1. NdMn<sub>2</sub>Ge<sub>2</sub> (I4/mmm, no. 139): r²SCAN bulk modulus B 83 GPa
2. BaNi<sub>3</sub>Se<sub>4</sub> (P2<sub>1</sub>/c, no. 14): r²SCAN largest atom-resolved magnetic moment 0.94 Bohr magnetons, saturation magnetic polarisation J<sub>s</sub> 0.00 T, unsigned degree of spin polarisation at E<sub>F</sub> 0.00 %
3. Sc<sub>2</sub>V<sub>2</sub>O<sub>7</sub> (Fd-3m, no. 227): HSE06 computed E<sub>g</sub> (direct) 2.68 eV
4. Cs<sub>2</sub>LiCu<sub>2</sub>Fe<sub>2</sub>TaSe<sub>8</sub> (P2, no. 3): r²SCAN bulk modulus B 19 GPa
5. Cs4Au3Sn (I-43m): HSE06 computed E<sub>g</sub> (direct) 1.31 eV, computed electronic band gap E<sub>g</sub> with SOC included 1.24 eV
6. Ca<sub>3</sub>Ag<sub>4</sub>Si<sub>3</sub> (Cmcm, no. 63): r²SCAN volume per atom 20 Å3/atom
7. Ca<sub>2</sub>GaSnN<sub>3</sub> (Pnma, no. 62): PET-MAD, harmonic, on a structure that the potential relaxed and DFT didn't lowest Γ-point optical phonon frequency from a machine-learned potential (negative if imaginary) 61 cm^-1, maximum phonon frequency at Γ from a machine-learned interatomic potential (no NAC) 743 cm^-1, lowest cell-doubling zone-boundary phonon frequency (MLIP, imaginary modes shown as negative) 37 cm^-1, frequency of the most unstable phonon mode with a machine-learned interatomic potential (negative, or 0 if all modes are stable) 0 cm^-1, maximum phonon frequency (machine-learning potential) 743 cm^-1, ⟨ω<sub>ph</sub>⟩ (ML potential) 296 cm^-1
8. Fe<sub>2</sub>MoO<sub>6</sub> (I4<sub>1</sub>md, no. 109): r²SCAN+U ΔH<sub>f</sub> -1.7 eV atom⁻¹